First-principles data

- C10H10AgN3O5 (No. 2): r2SCAN+rVV10 mean electron effective mass 2.30 electron masses
- SrAgIO6 (No. 149): r²SCAN mean electron effective mass 5.20 electron masses
- Ba2Mn(BO3)2 (No. 12): r2SCAN+U mean electron effective mass 1.10 electron masses
- LaCuSnSe2S (Cmcm): r²SCAN mean electron effective mass 0.92 electron masses
- NpSn2Cl8 (C2/m): r2SCAN+rVV10 mean electron effective mass 12.00 electron masses
- La2SiO4Se (No. 57): r²SCAN mean electron effective mass 6.70 electron masses
- PaP2S6 (No. 84): r2SCAN+rVV10 mean electron effective mass 4.60 electron masses
- LaMo(PO4)2 (P-3m1): r2SCAN+U mean electron effective mass 24.00 electron masses